DFT results

gas-phase dissociative ionization e⁻ + Sn(dmamp)2 → Sn(dmamp) + dmamp⁺ (rearranged) + 2 e⁻, dmamp: 1-dimethylamino-2-methyl-2-propoxo; B2GP-PLYP-D3(BJ)//ωB97X-D3(BJ) (remark: not checked against measurements); thermochemical threshold energy at 0 K 8.71 eV
H⁻ + LuH⁺ ion-pair channel of gas-phase LuH2 under electron impact; r2SCAN-D4//ωB97X-D3(BJ) (remark: not checked against measurements); thermochemical threshold energy at 0 K 8.41 eV
gas-phase dissociative electron attachment e⁻ + GaMe2(AsH3) → GaMe(AsH3)⁻ + CH3; r2SCAN-D4//ωB97X-D3(BJ) (remark: not checked against measurements); thermochemical threshold energy at 0 K 1.30 eV
gas-phase dissociative electron attachment e⁻ + SiMe3(OAc) → SiMe3 + OAc⁻; r2SCAN-D4//ωB97X-D3(BJ) (remark: not checked against measurements); thermochemical threshold energy at 0 K 1.93 eV
gas-phase dissociative electron attachment e⁻ + Ta(NtBu)Cl3 → TaCl3⁻ + NtBu; B2GP-PLYP-D3(BJ)//ωB97X-D3(BJ) (remark: not checked against measurements; a ground state's spin is unsure); thermochemical threshold energy at 0 K 5.41 eV
the gas-phase dissociative ionization e⁻ + MnH(CO)3 → MnH(CO)2⁺ + CO + 2 e⁻; B2GP-PLYP-D3(BJ)//ωB97X-D3(BJ) (remark: not checked against measurements; a ground state's spin is unsure; spin-contaminated); thermochemical threshold energy at 0 K 7.69 eV
the gas-phase dissociative ionization e⁻ + BCl(OH)2 → B(OH)2 + Cl⁺ + 2 e⁻; CCSD(T)//ωB97X-D3(BJ) (remark: not checked against measurements); thermochemical threshold energy at 0 K 18.09 eV
dissociative attachment process e + CHFBr2 → H⁻ + CFBr2 in the gas phase; PBE0-D3(BJ)//ωB97X-D3(BJ) (remark: not checked against measurements); thermochemical threshold energy at 0 K 3.34 eV